We ran hybrid DFT (HSE06) on P at the As position in CuAg2AsSe4 (I-4, tetragonal) (1 out of 5) (remark: doubtful) and found that its theoretical width of the largest electronic gap close to EF is 0.743 eV. When La3Ni4Si2 (C2/m) is calculated with SevenNet-0 (machine-learned potential), the formation energy is -0.61 eV atom⁻¹. When Cd at the Mg position in Mg6Si2N (Fm-3m, cubic) (1 out of 48) is calculated with DFT (r2SCAN), the lattice parameter along the a axis is 8.468 Å, the d_avg (doped site to nearest atom) is 2.366 Å and the change in cell volume per atom is 0.231 %. We ran r²SCAN+rVV10 on an ultrathin sheet of Pd2MnO6 (P-31m, trigonal) (2-layer stack) and found that its reciprocal of the direction-averaged inverse hole effective mass is 3.548 m_0 and its maximum local spin moment is 2.683 Bohr magnetons. We ran hybrid DFT (HSE06) on ordered Al0.25In0.125Ga0.625As0.875Sb0.125 (Pm, monoclinic) and found that its theoretical energy gap is 0.42 eV. We ran hybrid DFT (HSE06) on lithium metaaluminate(110) surface (I41/amd, tetragonal) (6.9 Å thick film) and found that its theoretical energy gap is 4.92 eV. When a neutral Ni-on-Sb antisite in CoNi2InSb (P-6m2) (30-atom cell) is calculated with PBEsol+DMFT, the largest long-lived d-shell local moment in the paramagnetic state is 0.486 Bohr magnetons and the largest instantaneous d-electron local moment is 1.443 Bohr magnetons. When Li at the Pd position (4-fold site) in Al4CuPd3La2 (P-4m2, tetragonal) (1 out of 12) is calculated with HISS, the DOS within ~0.4 eV of EF is 0.570 states/eV per atom. We ran PET-OMat-S (machine-learned potential) on Co5Si3 (Cmmm, orthorhombic) and found that its formation energy is -0.47 eV atom⁻¹. We ran DFT (r2SCAN) on Sb at the Sn position in SnNb5 (C2/m, monoclinic) (1 out of 4) and found that its substitution energy E_sub is -0.24 eV. We ran MACE-MPA-0+D3(BJ) (machine-learned potential) on In9Al3P2Sb10 (Cm, monoclinic) and found that its bulk elastic modulus is 51 GPa. We ran DFT-PBEsol on I at the S position in BiPdS (P213, cubic) (1 out of 8) and found that its DOS within ~0.4 eV of EF is 0.368 states/eV per atom.